DFT results

free-standing (011) slab of polar orthorhombic (Pca21) HfO2 with 8 cation layers, polar axis ∥ c, biaxial strain ε = -3%, uncapped by HSE06 on r2SCAN+rVV10 geometries (remark: not checked against measurements; it may have no barrier to the lower form; only metastable; the k-mesh can miss a band edge) -> electron affinity (EA) based on the bulk conduction band edge, on the face with positive polarisation charge 1.15 eV, bulk-referenced electron affinity (negative polarization face) 2.82 eV